{"formula": "NiZn2", "sg": "P-3, no. 147", "xc": "r2SCAN", "volume [Å^3/atom]": 12.3}
{"formula": "aragonite-type lanthanum borate", "xc": "HSE06", "magnetic moment per atom [μ_B/atom]": 0.00}
{"formula": "CuMg20MnO24", "sg": "P2/m, no. 10", "xc": "r²SCAN+U", "crystallographic density Dx [g/cc]": 3.71, "formation energy ΔEcp relative to the most competing phases [meV per atom]": 23}
{"formula": "CrMnFeAl3Si3", "sg": "C2/m, no. 12", "xc": "HSE06", "calculated minimum direct band gap [eV]": 1.54}
{"formula": "Ca2IrPd7Al2", "sg": "Pmmm, no. 47", "xc": "revTPSS", "volume [Å^3/atom]": 15.7}
{"formula": "Y4O4TeF2", "sg": "R-3m, no. 166", "case": "H_i defect", "xc": "the study of a defect (r²SCAN, against HSE06's band edges)", "defect formation energy at mid-gap under the most favorable growth conditions [eV]": 0.35}
{"formula": "Ba8Fe3GaS16", "sg": "Pm, no. 6", "xc": "r²SCAN+rVV10", "elastic shear modulus [GPa]": 19, "E [GPa]": 49}
{"formula": "Li3Sr4Mg3Ga4Al6N15", "sg": "P1, no. 1", "xc": "r2SCAN", "crystallographic density Dx [g/cc]": 4.20, "cohesive energy [eV atom⁻¹]": 4.51}
{"formula": "Ta4Zn2C3", "sg": "P-3m1, no. 164", "xc": "r2SCAN", "crystallographic density Dx [g/cc]": 12.53, "formation energy ΔEcp relative to the most competing phases [meV per atom]": 75, "cohesive energy [eV atom⁻¹]": 6.88, "total DOS at the Fermi energy [per eV per atom]": 0.21}
{"formula": "Tl13Sb5O2", "sg": "P-1, no. 2", "xc": "r²SCAN+rVV10", "K0 [GPa]": 24}
{"formula": "Cu3Te", "sg": "Pmmn, no. 59", "xc": "r2SCAN", "crystallographic density Dx [g/cc]": 7.71, "formation energy ΔEcp relative to the most competing phases [meV per atom]": 207, "cohesive energy [eV atom⁻¹]": 3.34, "total DOS at the Fermi energy [per eV per atom]": 0.26}
{"formula": "Ba5Ge3", "sg": "P4/ncc, no. 130", "case": "(001) surface", "xc": "PBEsol", "surface energy [J/m²]": 0.53}
{"formula": "NaPt8", "sg": "P3m1, no. 156", "xc": "r2SCAN", "volume [Å^3/atom]": 15.3}
{"formula": "Sc2Ti2C3", "sg": "R-3m", "xc": "r2SCAN", "E_form [eV atom⁻¹]": -0.78}
{"formula": "ordered Mg0.75Zn0.25O", "sg": "I4/mmm, no. 139", "xc": "r2SCAN", "crystallographic density Dx [g/cc]": 4.48, "formation energy ΔEcp relative to the most competing phases [meV per atom]": 22, "cohesive energy [eV atom⁻¹]": 4.86}
{"formula": "LiDyTe2", "sg": "R-3m, no. 166", "xc": "r²SCAN+rVV10", "elastic shear modulus [GPa]": 23, "E [GPa]": 57}